[rev-vdW-DF2] interstitial hydrogen just below the molybdenum (111) surface, 5 H* per cell, areal density 9.7 nm⁻², weakest-binding one moved to its minimum-energy site 2.15–4.3 Å under the surface, other H* staying adsorbed: height of H above the clean surface's top atoms = -4.69 Å, distance from H to the nearest Mo = 1.83 Å, distance from H to the nearest other H of the layer = 5.72 Å, Bader charge of H = -0.49 e
[rev-vdW-DF2] H in place of one N atom 4.8 Å below the N-terminated ε-TaN(10-11) surface: height of H above the clean surface's top atoms = -4.74 Å, displacement of H from the lattice site = 0.10 Å, distance from H to the nearest Ta = 2.05 Å, Bader charge of H = -0.62 e, largest displacement of a host atom = 0.10 Å
[rev-vdW-DF2] substitutional H at the Mo site 0.1 Å below the Mo/Si-terminated (110) surface of tetragonal MoSi2, H off-centre in the vacancy, vacancy formation energy included: height of H above the clean surface's top atoms = 1.24 Å, displacement of H from the lattice site = 2.10 Å, distance from H to the nearest Si = 1.52 Å, Bader charge of H = -0.59 e, largest displacement of a host atom = 0.25 Å
[rev-vdW-DF2] atomic H on the Si-terminated MnP-type RhSi(011) surface, axes b < a < c, the most weakly bound atom of an adsorbed layer of 10.1 H atoms/nm² (8 per cell), with the others left on the surface, most stable site: height of H above the clean surface's top atoms = 0.73 Å, distance from H to the nearest Rh = 1.59 Å, distance from H to the nearest other H of the layer = 2.61 Å, Bader charge of H = -0.07 e
[rev-vdW-DF2] Cu(100) with one Cu atom 1.8 Å below the surface replaced by H, H off-centre in the vacancy, vacancy formation energy included: height of H above the clean surface's top atoms = 0.49 Å, displacement of H from the lattice site = 2.24 Å, distance from H to the nearest Cu = 1.83 Å, Bader charge of H = -0.26 e, largest displacement of a host atom = 0.05 Å
[rev-vdW-DF2] H in place of one Zr atom 4.6 Å below the Si-terminated ZrSi2(021) surface, axes c < a < b, H sits at the side of the vacancy, whose formation is included: height of H above the clean surface's top atoms = -4.05 Å, displacement of H from the lattice site = 1.87 Å, distance from H to the nearest Si = 1.61 Å, Bader charge of H = -0.57 e, largest displacement of a host atom = 0.21 Å
[rev-vdW-DF2] H substituting for one Ni atom in the outermost layer of the ferromagnetic Ni(111) surface, H off-centre in the vacancy, vacancy formation energy included (remark: metastable, as the impurity lies lower away from the site): height of H above the clean surface's top atoms = 0.99 Å, displacement of H from the lattice site = 2.04 Å, distance from H to the nearest Ni = 1.62 Å, Bader charge of H = -0.20 e, change in the slab's magnetic moment = -0.9 μB, largest displacement of a host atom = 0.04 Å